1. SnPtYb (space group P-62m, No. 189): DFT-r2SCAN N(EF) 1.10 per eV per atom
2. PtSbSe (space group P3m1, No. 156): DFT-r2SCAN N(EF) 0.40 per eV per atom
3. ZnNi2Sr2 (space group C2/c, No. 15): DFT-r2SCAN N(EF) 0.49 per eV per atom
4. FeLaSi (space group Pnma, No. 62): DFT-r2SCAN N(EF) 0.53 per eV per atom
5. Bi2Pd3S2 (space group I213, No. 199): DFT-r2SCAN N(EF) 0.22 per eV per atom
6. AlY3Si2 (space group Pnma, No. 62): DFT-r2SCAN N(EF) 0.44 per eV per atom
7. Mg6ScY3 (space group P21/m, No. 11): DFT-r2SCAN N(EF) 0.75 per eV per atom
8. Pd2MgLaSi2 (space group P-3m1, No. 164): DFT-r2SCAN N(EF) 0.48 per eV per atom
9. RhFe2Ta (space group P4/mmm, No. 123): DFT-r2SCAN N(EF) 0.58 per eV per atom
10. Mn2NpGe2 (space group I4/mmm, No. 139): DFT-r2SCAN N(EF) 0.30 per eV per atom
11. CuInSn (space group C2/m): DFT-r2SCAN N(EF) 0.37 per eV per atom
12. Bi4Ag3MgSr2 (space group P-4m2, No. 115): r2SCAN+rVV10 N(EF) 0.13 per eV per atom